Computed values

rhombohedral Li2TaNbO6 [R3, no. 146] (under biaxial strain of +2.25% in the (0001) plane, other dimensions fixed) was studied in HSE06@PBE, where its theoretical smallest direct gap equals 5.394 eV.
Within PBE+D3(BJ), rhombohedral Al2PBr [R3m, no. 160] (remark: doubtful) is found to have a mean electronic relative permittivity of 9.202 and a long-wavelength refractive index (mean over directions) of 3.034.
Within MACE-MPA-0 (machine-learned potential), hexagonal MnFeGa [P6_3/mmc, no. 194] is found to have a bulk modulus of 125 GPa.
hexagonal K6ZnSe4 [P6_3mc, no. 186] was studied in PET-OMat-S (machine-learned potential), where its formation energy equals -1.09 eV per atom.
Within SCAN, cubic AgTe [F-43m, no. 216] is found to have a density of states within about 0.2 eV of the Fermi level of 0.858 states/eV per atom and a mean Fermi velocity of 5.683 10⁵ m/s.
Within PET-OMAD-S (machine-learned potential), trigonal MgZn2N2 [P-3m1, no. 164] is found to have a volume of 10.8 Å³ per atom.
tetragonal BaCaTi2O6 [P4/mmm, no. 123] was studied in r²SCAN, where its mean electron effective mass equals 0.62 electron masses.
trigonal CaSnPbCl6 [P312, no. 149] (biaxially strained by -1.2% in the (0001) plane) was studied in GGA-PBEsol, where its volume equals 29.0 Å³ per atom.